gas-phase reaction SiH2(NEt2)2 → SiH3(NEt2) + EtN=CHMe / ωB97M(2)//PBE0-D3(BJ) (remark: not checked against measurements) / activation enthalpy at 298 K (one step) 299.2 kJ/mol
Ni2Ge in Pnma, axes b < a < c / r²SCAN / lattice constant a 5.093 Å / lattice constant b 3.788 Å / lattice constant c 7.186 Å
amorphous In-Ga-Zn oxide (In:Ga:Zn = 2:1:2), O atom (bonded to 2 Ga and 1 Zn; 2.57 Å from the defect) at interstitial H (charge -1; as a hydroxyl; nearest metals Zn at 2.5 Å, In at 2.7 Å, Ga at 2.7 Å, Ga at 2.9 Å and Ga at 3.0 Å) / r²SCAN (remark: such values missed their lab check; a learned potential made the glass; it may ionize in a larger cell; metals trap two of the electrons, and in HSE06 such forms are almost never as stable as charge +1; includes a lasting rearrangement of the glass) / quadrupole coupling C_Q of ¹⁷O 4.79 MHz / field-gradient asymmetry η 0.77
InN, aluminum at the indium position, neutral, 1e20 defects/cm³ / PBEsol (partly with r²SCAN force constants) + T-matrix and Boltzmann transport (remark: the same calculation in r2SCAN missed its lab check; the host's gap nearly or wholly closes in this functional) / mean phonon-defect scattering rate from the mass change alone (0.5 THz) 0.012 ns⁻¹ / mean phonon-defect scattering rate from the mass change alone (1 THz) 0.18 ns⁻¹ / mean phonon-defect scattering rate from the mass change alone (1.5 THz) 0.86 ns⁻¹ / mean phonon-defect scattering rate from the mass change alone (2 THz) 2.5 ns⁻¹ / mean phonon-defect scattering rate from the mass change alone (3 THz) 20 ns⁻¹ / mean phonon-defect scattering rate from the mass change alone (4 THz) 50 ns⁻¹
Rh + Tl system (two neutral atoms in free space), lowest electronic state found, spin-unrestricted / scalar-relativistic MP2 (remark: unlike r2SCAN's) / net number of unpaired spins (1 Å apart) 0.00 / net number of unpaired spins (1.1 Å apart) 4 / net number of unpaired spins (1.2 Å apart) 0.00
AlCl₂(ads) → AlCl(ads) + Cl(ads) on RhAl(110) with mixed Al/Rh termination / harmonic transition-state theory on optB88-vdW//rev-vdW-DF2 (remark: the same calculation in rev-vdW-DF2 missed its lab check on barriers) / log10 of the forward rate constant in s⁻¹ (200 °C) 10.9 / log10 of the forward rate constant in s⁻¹ (300 °C) 11.2 / log10 of the forward rate constant in s⁻¹ (400 °C) 11.4 / log10 of the backward rate constant in s⁻¹ (300 °C, per site at unit coverages) 11.2
non-crystalline Al₂O₃ with 7.2 surface OH groups per square nanometer, reaction [C5H7O2]* + Mo(MeCp)(CO)2(NO) → [C5H7O2]Mo(MeCp)(CO)(NO)* + CO (Mo(MeCp)(CO)2(NO) = dicarbonyl(methylcyclopentadienyl)(nitrosyl)molybdenum) at a full inhibitor layer of acetylacetone (enol) (bound by Hacac + OH* → C5H7O2* + H2O; 3.6 per nm²), less one molecule per cell,, 1.11 nm² cell / r²SCAN+rVV10 (remark: an unconfirmed saddle; one patch of a glass that a learned potential made; the slab has a lower form) / Bader charge of the reacting O atom at the transition state -1.23 e / Bader charge of the reacting Mo atom at the transition state 1.55 e / Bader charge of the reacting C atom at the transition state 1.14 e
(101)-oriented α-cristobalite SiO₂ with a single-silanol surface concentration of 4.9 × 10¹⁴ cm⁻², Si atom (in C4H12NOSi; bonded to O, N and C, and to O of the surface) of the adsorbed product of the step O-SiMe2(NMe2)* + N2O → O-SiMe(NMe2)(OMe)* + N2 (earlier: SiMe2(NMe2)2 binds at O-H and loses NMe2 as HNMe2), coverage 0.61 per nm² / r²SCAN ΔSCF on r²SCAN+rVV10 geometries (remark: not checked against measurements; the product may have lower forms) / core-level Si 2p3/2 binding-energy shift (relative to Si bonded to 2 N and 2 C in gaseous SiMe2(NMe2)2) 1.77 eV / initial-state part of the Si 2p3/2 shift (relative to Si bonded to 2 N and 2 C in gaseous SiMe2(NMe2)2) 2.09 eV / final-state (screening) part of the Si 2p3/2 shift (relative to Si bonded to 2 N and 2 C in gaseous SiMe2(NMe2)2) -0.32 eV
OH⁻-induced Si–O bond scission in Si(CH₃)(OH)₂–OSi(OH)₃ (low-k OSG cluster model) in aqueous solution, 3 further explicit waters, etchant at 1 mol/L, associative path / ωB97M-V/C-PCM//B3LYP-D4 (remark: this method missed its lab check; the change with temperature is unreliable) / log10 of the Eyring rate per bond in s⁻¹ (80 °C, 1 mol/L of etchant) 3.7
gaseous Fe(SiH3)(CO), name: carbonyl(silyl)iron / ωB97M-V//ωB97X-D3(BJ) (remark: not checked against measurements; spin-contaminated) / adiabatic electron affinity 1.17 eV
antipolar orthorhombic (Pbca) Hf0.5Zr0.5O2 with Y on 12.5% of the cation sites, Ti on 6.25% of the cation sites and compensating vacancies on 3.12% of the O sites, stress-free, one quasi-random Hf13Zr13Y4Ti2O62 cell / HSE06 on r²SCAN+rVV10 geometries (remark: not checked against measurements) / calculated band gap (counting any defect levels) 4.4 eV
a-WO₃ with 4.1 OH/nm² (W native oxide model), reaction Hf(NMe2)4 → HfC8H24N4(H2)* (in which the surface's O-H bond parts, with what it took from the surface in brackets; Hf(NMe2)4 = tetrakis(dimethylamido)hafnium) at a full inhibitor layer of trimethoxy(propyl)silane (bound by Si(nPr)(OMe)3 + H* → SiC5H13O2* + CH4O; 2.0 per nm²), less one molecule per cell,, 1.46 nm² cell / r²SCAN+rVV10 (remark: not checked against measurements; from a constrained structure, not a true saddle; one patch of a glass that a learned potential made) / transition-state energy (relative to the separated reactants) 2.49 eV / activation barrier (from the adsorbed state) 3.57 eV
the reaction SiCl* + H* → HCl* + Si* on Cu(111) / r²SCAN+rVV10//rev-vdW-DF2 (remark: not checked against measurements) / reaction energy (each species adsorbed separately) 1.64 eV
Zn + Cd system (two neutral atoms in free space), lowest electronic state found, head-on collision, by centre-of-mass energy / scalar-relativistic PBE0 (remark: not checked against measurements) / distance of closest approach (at 1000 eV) 0.623 Å / distance of closest approach (at 3000 eV) 0.4512 Å
thermal ALD of WSi2 on Si-terminated tetragonal WSi2(112) from WOF4, then SiCl4, then H2, doses: 10 Pa for 2 s then 100 Pa for 10 s then 100 Pa for 10 s, with 5 s purges / a mean-field microkinetic model on RPBE//rev-vdW-DF2 (worse than guessing on published processes) (remark: this model missed its lab check; some by-products' volatility is assumed; saturation is unsure, as dense layers rebuild the surface; no growth of WSi2; that may be false, as this functional puts deposition too far uphill) / net Si growth per cycle (400 °C) 0.00 atoms/nm² / net W growth per cycle (400 °C) 0.00 atoms/nm²
gas-phase ion-pair dissociation e⁻ + LaH₂(OH) → LaH(OH)⁺ + H⁻ + e⁻ / ωB97M-V//ωB97X-D3(BJ) (remark: not checked against measurements) / thermochemical threshold energy at 0 K 7.37 eV
polar orthorhombic (Pca21) HfO2, clamped to the polar phase's (111) plane at -2% biaxial strain, in its own lowest orientation / r²SCAN+rVV10 / mean Bader charge of Hf 2.73 e / mean Bader charge of O -1.36 e
CH₃CH* dissociation to CH₃C* + H* at the (321) surface of molybdenum / rev-vdW-DF2 / C-H distance in the transition state (breaking bond) 1.37 Å / magnitude of the transition state's imaginary frequency (rigid slab) 501 cm-1 / net Bader charge on the adsorbate in the transition state -0.96 e / zero-point correction to the forward barrier -0.11 eV
indium and niobium co-doped ZrO₂, monoclinic P21/c polymorph, 3.12% and 3.12% of cation sites respectively, stress-free, one quasi-random Zr30InNbO64 cell / HSE (remark: not checked against measurements) / mean optical permittivity 4.54
gaseous RuOF4⁺, doublet, cation of: tetrafluorooxoruthenium / ωB97X-D3(BJ) / Hirshfeld charge on the Ru atom 1.27 e / Hirshfeld charge on the O atom 0.05 e / Hirshfeld charge on each F atom -0.08 e / Hirshfeld spin population on the Ru atom 0.69 / Hirshfeld spin population on the O atom -0.10 / Hirshfeld spin population on each F atom 0.10
monoclinic AlAu in P2₁/m, 0.2 at.% excess Au, cell with β = 92° / PBEsol + transition-state theory with r²SCAN vibrations (remark: the same calculation in r2SCAN missed its lab check on diffusion in compounds; a lower path may exist) / Arrhenius activation energy at 300 °C of the net-transport (not tracer) diffusivity of Al (along b) 1.18 eV / log10 of the net-transport (not tracer) diffusivity of Al in cm²/s at 100 °C (along b) -18.7 / log10 of the net-transport (not tracer) diffusivity of Al in cm²/s at 300 °C (along b) -13.3 / log10 of the net-transport (not tracer) diffusivity of Al in cm²/s at 400 °C (along b) -11.7
low-density non-crystalline InGaZnO₄ (mass density 4.75 g/cm³), O atom (bonded to 2 Ga and 1 Zn; 3.26 Å from the defect) at an O vacancy (charge +2; the missing O was bonded to 1 In, 1 Ga and 1 Zn; nearest metals Zn at 1.9 Å, In at 2.2 Å, Ga at 2.5 Å, Ga at 3.2 Å and Ga at 3.3 Å) / r²SCAN (remark: not checked against measurements; a learned potential made the glass; without the cell's charged background, about 0.2 eV higher per unit of positive charge; with the core hole its sign may differ) / initial-state O 1s binding-energy shift (relative to its element's mean in the defect-free film) 0.39 eV / initial-state O 1s binding-energy shift (relative to the same atom without the defect) 0.67 eV
AlN in P63mc, Si on Al's site at the I2 stacking fault on (0001), charge +1 / r²SCAN / Bader charge of Si (on the site nearest the fault plane) 3.14 e / distance from Si to its nearest atom (on the site nearest the fault plane) 1.78 Å / Bader charge of Si (far from the fault) 3.15 e / distance from Si to its nearest atom (far from the fault) 1.778 Å
cubic Ag in Fm-3m, substitutional phosphorus / PBEsol + defect scattering theory / residual resistivity in the dilute limit 8.62 μΩ cm per at.%